Calculated properties

Crystal, System, Method, Remark, Result
bare Ir(111), "reaction Ru(tmm)(CO)3 → C7H5O3Ru* + H* (by C-H scission; Ru(tmm)(CO)3 = tricarbonyl(trimethylenemethane)ruthenium), 1.02 nm² cell, gas at 10 Pa", transition-state theory on optB88-vdW//r²SCAN+rVV10, r2SCAN+rVV10 missed its lab check on sticking probabilities; assumes that the H is carried off; the adsorbed molecule has a nearly broken bond; with estimated vibrations, "log10 of the net rate per site in s⁻¹ at 150 °C, ignoring competing reactions 3.9; log10 of the net rate per site in s⁻¹ at 250 °C, ignoring competing reactions 4.2; log10 of the net rate per site in s⁻¹ at 350 °C, ignoring competing reactions 4.1; log10 of the net rate per site in s⁻¹ at 450 °C, ignoring competing reactions 4.1"
SiO2 on the polar faces of 4H-SiC, "Si atom (bonded to 1 O at 1.61 Å, 2 C at 1.86 to 1.88 Å and 1 Si at 2.17 Å; bonded to the added Si; 0.6 Å into the 4H-SiC from the interface at the Si face (0001) of 4H-SiC) at Si on C's site (charge 0; 1.1 Å into the 4H-SiC from the interface at the Si face (0001) of 4H-SiC) in a stack", PBEsol ΔSCF on HSE06 geometries, atoms' shifts narrowly missed their lab check; one small model of the interface; the frozen core made Si's shifts 12% too large in test molecules, "Si 2p core-level shift relative to the same atom in the defect-free structure -0.68 eV; initial-state contribution to the Si 2p core-level shift relative to the same atom without the defect -0.53 eV; ΔEB^final(Si 2p), screening term only, vs. the same atom without the defect -0.15 eV"
hydrogen-terminated germanium (100)-(2×1) with one hydrogen atom at each end of every dimer, "band of the Ge-H stretch of GeH bonded to three Ge (one mode per cell) at the reacting site before the step Ge-H* + SiMe3(NMe2) → Ge-SiMe3* + HNMe2, in-plane cell area of 1.3 nm²", rev-vdW-DF2, -, ω_harm 1965 1/cm
cluster of 3 Ti atoms on Cu(111), "putative global minimum, unreacted with the surface", DFT-PBEsol, the same calculation in r2SCAN+rVV10 missed its lab check, "per-atom dissociation energy of the supported cluster into isolated adatoms 0.80 eV; E_(N−1) + E1 − EN (adsorbed clusters and isolated adatom) 1.43 eV; formation energy per atom relative to the bulk metal 1.18 eV; E_bind per atom, free-atom reference (positive = stable) 4.64 eV"
"dicobalt hexacarbonyl tert-butylacetylene adsorbed on Si(111), with one H on each top Si atom", molecularly adsorbed at 0.87 per nm², ωB97M-V//r²SCAN+rVV10, not checked against measurements, adsorption energy (negative if bound) -0.81 eV
methylated amorphous SiO₂ with 2.8 Si-CH₃/nm² and 1.4 OH/nm² (model of SiOCH), "reaction O-H* + Ru(EtCp)2 → O-Ru(EtCp)* + EtCpH (Ru(EtCp)2 = bis(ethylcyclopentadienyl)ruthenium) at a full inhibitor layer of butyltrihydroxysilane (bound by Si(nBu)(OH)3 → SiC4H11O3* + H*; 2.8 per nm²), less one molecule per cell,, A = 1.45 nm² per cell", ωB97M-V//r²SCAN+rVV10, not checked against measurements; one patch of a glass that a learned potential made; the slab may have a lower form, "saddle-point energy relative to the isolated reactants 1.97 eV; surface reaction barrier starting from the adsorbed state 3.00 eV; transition-state energy difference between the inhibited and uninhibited surfaces (inhibited − uninhibited, each at its best site) 0.53 eV; adsorbed-product state energy with respect to the isolated reactants 1.01 eV; reaction energy to the fully separated products, referenced to the separated reactants 1.99 eV"
asymmetric 53° grain boundary (12 -10 -2 3)/(-4 -6 10 13) in hcp Ru with interstitial C, "123 sites prescreened with a machine-learned potential, this one at rank 1 from the most stable, 0.77 solute atoms per square nanometre", RPBE, not checked against measurements, energy of segregation from the most favorable bulk Ru site (negative for exothermic segregation) -1.35 eV
perovskite SrTiO₃ with 4 Sr replaced by Ca in a supercell of 8 formula units, "one quasi-random cell, (001) film at -2% biaxial strain, space group P42mc, pseudocubic axes a ≤ b", DFT (LDA), not checked against measurements; the perovskite cell's tilts and polarity may come from its cation order; for one orientation of the dopants, mean bridging-anion bond angle between neighbouring octahedra 159.6 degrees
amorphous InGaZnO4 of low density (5.53 g/cm³), "Ga atom (neighbours O at 1.80, 1.81 and 1.85 Å; nearest metal In at 2.99 Å; 2.04 Å from the defect) at an O vacancy (charge +1; the missing O was bonded to 3 In and 1 Ga; nearest metals In at 1.8 Å, Ga at 2.0 Å, In at 2.5 Å, In at 2.6 Å and Zn at 3.2 Å)", DFT-r2SCAN, a learned potential made the glass; this form is never the stable one in HSE06, s contribution to the local spin moment in the PAW sphere 0.033 electrons; spin-up minus spin-down p occupancy of the atom's PAW sphere 0.059 electrons; spin-up minus spin-down d occupation in the atom's PAW sphere 0.015 electrons
P substituting for Si at the (113) twin boundary in C54 TiSi2, "one solute atom per 0.72 nm², with a the shortest axis and c the longest", DFT-PBEsol, not checked against measurements, "solute binding energy at the most stable site relative to a substitutional site in bulk TiSi₂, negative if bound -0.20 eV"
monoclinic (P21/c) Hf0.5Zr0.5O2 with Ge on 6.25% of the cation sites, "clamped to the polar phase's (111) plane at -1% biaxial strain, in its own lowest orientation, one quasi-random Hf15Zr15Ge2O64 cell", DFT-r2SCAN, not checked against measurements; the monoclinic phase is strongly distorted, "mean strain-clamped static permittivity, electronic plus ionic 23.2; εzz(0) at fixed strain, z along the film normal, long axis ≈55° and twofold axis ≈55° from z, z within its acute angle 21.1; average ion-clamped dielectric constant ε∞ 4.67; smallest principal component of the clamped static dielectric tensor 16.3; intermediate principal value of the clamped static dielectric tensor 23.0; maximum principal static dielectric constant, strain-clamped 30.4"
Fe adatom on a freestanding 2H-WSe₂ monolayer, -, rev-vdW-DF2, not checked against measurements, ΔHf(q = 0) vs bcc Fe 3.48 eV